Calculated properties

[MACE-MPA-0 (machine-learned potential)] monoclinic CoNiGeSi (010) surface (P21/m, no. 11), 9.8 Å thick layer: E_surf = 1.69 J m⁻²
[PBE] chalcopyrite silver indium selenide (110) surface (I-42d, no. 122), 4.4 Å thick layer: E_surf = 0.22 J m⁻²
[PBEsol] orthorhombic ordered Ga0.6Al0.4Sb (100) surface (Imm2, no. 44), 4.3 Å thick layer: E_surf = 0.51 J m⁻²
[PBE] cubic TaMn2Al (110) surface (Fm-3m, no. 225), 8.4 Å thick layer (remark: doubtful: it includes the strain energy of another functional's geometry): E_surf = 2.38 J m⁻²
[PET-OMAD-S (machine-learned potential)] trigonal InAlNSb (11-20) surface (P3m1, no. 156), 7.7 Å thick layer: E_surf = 0.19 J m⁻²
[PBEsol] Li2MnO2 (P-3m1), (0001) surface, 15.7 Å film: E_surf = 0.47 J m⁻²
[ADP (force field)] cubic chromium (110) surface (Im-3m, no. 229), 6.0 Å thick layer: E_surf = 2.19 J m⁻² [expt.: Cr (Im-3m): mean surface energy 2.3 J/m² (solid at melting point)]
[PBE] bcc Fe (Im-3m), (110) surface, 3.9 Å film (remark: doubtful: it includes the strain energy of another functional's geometry): E_surf = 2.50 J m⁻² [expt.: Fe (bcc, Im-3m): mean surface energy 2.1 J/m²]